[r²SCAN] PbTi13N13 (space group P4/nmm): density = 5.83 g/cm³, energy above competing phases = 54 meV/atom, cohesive energy = 6.48 eV/atom, states at Fermi level = 0.40 per eV per atom
[r²SCAN] Y₃ScO₆ (space group #206): density = 4.79 g/cm³, energy above competing phases = 29 meV/atom, cohesive energy = 7.19 eV/atom
[r²SCAN] SrCoSb₂S₅ (space group #14): density = 4.10 g/cm³, energy above competing phases = 50 meV/atom, cohesive energy = 3.74 eV/atom
[vdW-DF-cx] BaAuBi (space group #216): density = 9.27 g/cm³, energy above competing phases = 135 meV/atom, states at Fermi level = 0.04 per eV per atom
[r²SCAN] SrTiO₂(TeO₃) (space group #4): density = 4.88 g/cm³, energy above competing phases = 46 meV/atom, cohesive energy = 5.40 eV/atom
[r²SCAN] GeIr₂O₅ (space group #2): density = 10.47 g/cm³, energy above competing phases = 87 meV/atom, cohesive energy = 5.17 eV/atom, states at Fermi level = 0.36 per eV per atom
[r2SCAN+rVV10] BiPtO₄ (space group #12): density = 9.76 g/cm³, energy above competing phases = 140 meV/atom, cohesive energy = 4.21 eV/atom
[r²SCAN] RbFeSiO₄ (space group #5): density = 3.37 g/cm³, energy above competing phases = 53 meV/atom, cohesive energy = 5.38 eV/atom
[r²SCAN] Zn₃InAlN₄ (space group #119): density = 5.22 g/cm³, energy above competing phases = 177 meV/atom, cohesive energy = 3.51 eV/atom
[r2SCAN+rVV10] Y₂MoO₅(O₂) (space group #2): density = 5.40 g/cm³, energy above competing phases = 161 meV/atom, cohesive energy = 6.25 eV/atom
[r²SCAN] Fe6Pd (space group P-3m1): density = 8.26 g/cm³, energy above competing phases = 127 meV/atom, cohesive energy = 4.50 eV/atom, states at Fermi level = 0.80 per eV per atom
[r²SCAN] Sr₂InAlO₅ (space group #62): density = 5.05 g/cm³, cohesive energy = 5.41 eV/atom
[r²SCAN] TiAu2 (space group Immm): density = 14.48 g/cm³, cohesive energy = 4.33 eV/atom, states at Fermi level = 0.335 per eV per atom
[r2SCAN+rVV10] La₂BiS₅ (space group #2): density = 5.38 g/cm³, energy above competing phases = 57 meV/atom, cohesive energy = 5.00 eV/atom
[r²SCAN] ScNb3C3 (space group P42/mnm): density = 6.46 g/cm³, cohesive energy = 7.34 eV/atom, states at Fermi level = 0.222 per eV per atom
[r²SCAN] α-MoSi₂: density = 6.30 g/cm³, cohesive energy = 5.46 eV/atom, states at Fermi level = 0.068 per eV per atom; vs lab value: density 6.24 g/cm³ (tetragonal, theoretical density)